Within r2SCAN meta-GGA, Co5Pt4 in I4/mmm, tetragonal is found to have a lattice constant a of 7.859 Å, a lattice constant c of 3.795 Å, a density of 15.23 g/cm³, a mean distance to the nearest neighbour of 2.494 Å and a shortest distance between two atoms of 2.465 Å.
O substituting for Se (site 2 of 2) in 4Hb-TaSe2 in P63/mmc (1 in 24) was studied in r2SCAN+D3(BJ), where its lattice constant a equals 3.443 Å, its lattice constant c equals 25.25 Å, its mean distance from the doped site to its 3 nearest neighbours equals 2.097 Å and its change in volume per atom equals -1.240 %.
Within r2SCAN meta-GGA, a sulfur atom occupying an oxygen lattice site (next to 1 Ca and 2 Sn) in K2CaSnO4 in P2/m, monoclinic (1 out of 16) is found to have a lattice constant a of 5.909 Å, a lattice constant b of 3.381 Å, a lattice constant c of 6.561 Å, a mean distance from the doped site to its 3 nearest neighbours of 2.586 Å and a change in volume per atom of 4.472 %.
Se substituting for Te (next to 1 Ac, 3 Na and 2 Sb) in Na2AcSbTe4 in P2/m (1 in 16) was studied in r2SCAN meta-GGA, where its lattice constant a equals 7.952 Å, its lattice constant b equals 4.587 Å, its lattice constant c equals 7.961 Å, its mean distance from the doped site to its 6 nearest neighbours equals 3.122 Å and its change in volume per atom equals -1.033 %.
An aluminum atom occupying a nickel lattice site (site 6 of 8) in MnFe3Co4Ni8 in Pmm2, orthorhombic (dopant: Al, 6.25%) was studied in DFT (PBEsol), where its lattice constant a equals 3.478 Å, its lattice constant b equals 3.544 Å, its lattice constant c equals 13.91 Å, its mean distance from the doped site to its 12 nearest neighbours equals 2.499 Å and its change in volume per atom equals 0.643 %.
Cs substituting for Ba (site 3 of 3) in Ba4Nb2O9 in P63/m (1 in 8) was studied in HSE06 hybrid DFT, where its lattice constant a equals 6.146 Å, its lattice constant c equals 16.49 Å, its mean distance from the doped site to its 6 nearest neighbours equals 3.105 Å and its change in volume per atom equals 2.079 %.
silver antimony ditelluride in P-3m1, trigonal was studied in r2SCAN meta-GGA, where its lattice constant a equals 4.294 Å and its lattice constant c equals 21.24 Å.
CaPtGe in P31m, trigonal was studied in r2SCAN meta-GGA, where its lattice constant a equals 7.066 Å and its lattice constant c equals 4.049 Å.
A boron atom occupying a germanium lattice site in GeCu2O4 in C2/c, monoclinic (1 out of 4) was studied in r2SCAN meta-GGA, where its lattice constant a equals 7.695 Å, its lattice constant b equals 7.692 Å, its lattice constant c equals 6.249 Å, its mean distance from the doped site to its 4 nearest neighbours equals 1.511 Å and its change in volume per atom equals -3.982 %.
A sodium atom occupying a silicon lattice site in CaF2-type cobalt disilicide (1 out of 16) was studied in r2SCAN meta-GGA, where its lattice constant a equals 5.366 Å, its mean distance from the doped site to its 4 nearest neighbours equals 2.443 Å and its change in volume per atom equals 2.908 %.
A germanium atom occupying a gallium lattice site (next to 1 P and 3 Sb) in Ga3PSb2 in P3m1, trigonal (dopant: Ge, 8.33%) was studied in DFT (PBEsol), where its lattice constant a equals 4.194 Å, its lattice constant c equals 10.20 Å, its mean distance from the doped site to its 4 nearest neighbours equals 2.575 Å and its change in volume per atom equals 0.908 %.
A beryllium atom occupying a magnesium lattice site in magnesium dicarbide in P42/mnm, tetragonal (dopant: Be, 25%) was studied in HSE06 hybrid DFT (remark: doubtful: the cell's symmetry or starting geometry may have kept it from a lower structure), where its lattice constant a equals 3.814 Å, its lattice constant c equals 4.923 Å, its mean distance from the doped site to its 2 nearest neighbours equals 1.966 Å and its change in volume per atom equals -6.437 %.
Within r2SCAN meta-GGA, InGa2BAs4 in R3m, rhombohedral is found to have a lattice constant a of 3.940 Å and a lattice constant c of 39.08 Å.
Within r2SCAN meta-GGA, Cl substituting for O (site 1 of 2) in CaNi4O8 in R-3m (1 in 16) is found to have a lattice constant a of 5.703 Å, a lattice constant c of 16.60 Å, a mean distance from the doped site to its 3 nearest neighbours of 2.488 Å and a change in volume per atom of 0.651 %.
A tungsten atom occupying a tantalum lattice site (site 3 of 3) in Ta3Nb5C6Si2 in P3m1, trigonal (dopant: W, 11.1%) was studied in r2SCAN meta-GGA, where its lattice constant a equals 3.181 Å, its lattice constant c equals 22.79 Å, its mean distance from the doped site to its 3 nearest neighbours equals 2.139 Å and its change in volume per atom equals -0.269 %.
CaIr2Ge2 in I4/mmm, tetragonal was studied in r2SCAN meta-GGA, where its lattice constant a equals 4.159 Å and its lattice constant c equals 10.36 Å.
Within r2SCAN meta-GGA, calcium scandium oxide in I41/amd, tetragonal is found to have a lattice constant a of 6.434 Å and a lattice constant c of 9.096 Å.
Within r2SCAN meta-GGA, ordered Ba0.25Ca0.75Pd2 in P3m1, trigonal is found to have a lattice constant a of 5.481 Å and a lattice constant c of 9.022 Å.
A lead atom occupying a gallium lattice site (site 4 of 4) in Ga2Al2AsSb3 in Pm, monoclinic (1 out of 8) was studied in r2SCAN meta-GGA, where its lattice constant a equals 8.702 Å, its lattice constant b equals 4.290 Å, its lattice constant c equals 12.07 Å, its mean distance from the doped site to its 4 nearest neighbours equals 2.876 Å and its change in volume per atom equals 2.329 %.
Within r2SCAN meta-GGA, a gold atom occupying a palladium lattice site (site 3 of 5) in Zr3Pd12In in P4/mmm, tetragonal (1 out of 24) is found to have a lattice constant a of 4.015 Å, a lattice constant c of 15.94 Å, a mean distance from the doped site to its 12 nearest neighbours of 2.830 Å and a change in volume per atom of 0.505 %.
A (010) film of La3In2 (about 7 Å thick) was studied in DFT (PBEsol), where its lattice constant a equals 5.253 Å, its lattice constant b equals 7.887 Å, its mean distance to the nearest neighbour equals 3.066 Å and its height between the outermost atoms equals 6.591 Å.
Within r2SCAN meta-GGA, Ge substituting for Hg in Cu2HgSiS4 in Pmn21 (1 in 4) is found to have a lattice constant a of 7.761 Å, a lattice constant b of 6.374 Å, a lattice constant c of 6.223 Å, a mean distance from the doped site to its 4 nearest neighbours of 2.600 Å and a change in volume per atom of 0.128 %.
A lead atom occupying a niobium lattice site in NbRh in P4/mmm, tetragonal (1 out of 16) was studied in r2SCAN meta-GGA, where its lattice constant a equals 2.862 Å, its lattice constant c equals 3.851 Å, its mean distance from the doped site to its 12 nearest neighbours equals 2.867 Å and its change in volume per atom equals 0.880 %.
Within HSE06 hybrid DFT, Ca3STe2 in P63/mmc, hexagonal is found to have a lattice constant a of 4.294 Å, a lattice constant c of 22.07 Å, a density of 3.840 g/cm³, a mean distance to the nearest neighbour of 3.066 Å and a shortest distance between two atoms of 3.001 Å.
Within r2SCAN+D3(BJ), Hf3ZrS5Te3 in Pm, monoclinic is found to have a lattice constant a of 6.484 Å, a lattice constant b of 3.754 Å and a lattice constant c of 12.67 Å.
Within r2SCAN meta-GGA, YAg4Al8 in C2/m, monoclinic is found to have a lattice constant a of 10.60 Å, a lattice constant b of 9.089 Å and a lattice constant c of 5.454 Å.
Mn substituting for Mo in D019 MoCo3 in P63/mmc (1 in 6) was studied in r2SCAN meta-GGA, where its lattice constant a equals 5.052 Å, its lattice constant c equals 4.078 Å, its mean distance from the doped site to its 12 nearest neighbours equals 2.533 Å and its change in volume per atom equals -0.664 %.
Within r2SCAN meta-GGA, a lithium atom occupying a cadmium lattice site (site 1 of 3) in Cd3Zn5Se4Te4 in Cm, monoclinic (1 out of 9) is found to have a lattice constant a of 7.343 Å, a lattice constant b of 4.242 Å, a lattice constant c of 28.43 Å, a mean distance from the doped site to its 4 nearest neighbours of 2.605 Å and a change in volume per atom of -1.228 %.
A hafnium atom occupying a zirconium lattice site in Zr3TiWSi3 in P-6c2, hexagonal (1 out of 12) was studied in r2SCAN meta-GGA, where its lattice constant a equals 7.753 Å, its lattice constant c equals 5.279 Å, its mean distance from the doped site to its 15 nearest neighbours equals 3.105 Å and its change in volume per atom equals -0.243 %.
Within DFT (PBEsol), Y3Pd8Au in Cm, monoclinic is found to have a lattice constant a of 9.176 Å, a lattice constant b of 15.90 Å and a lattice constant c of 9.235 Å.
Within r2SCAN meta-GGA, YCu4Ga in Cmmm is found to have a lattice constant a of 5.046 Å, a lattice constant b of 8.689 Å and a lattice constant c of 4.101 Å.
As substituting for Ge (site 2 of 2) in BaCaRh2Ge2 in P4mm (1 in 8) was studied in r2SCAN meta-GGA, where its lattice constant a equals 4.142 Å, its lattice constant c equals 8.626 Å, its mean distance from the doped site to its 4 nearest neighbours equals 2.459 Å and its change in volume per atom equals 0.357 %.